Calculated properties

Fe3Zn2Ge (R-3m), spins up-up-down / MS-B86bl / net magnetic moment μ: 0.50 μB per atom
Pd6Ta7 (R-3m), on the lattice of Ta7Ni6 / HSE12s / computed band-gap energy: 0.00 eV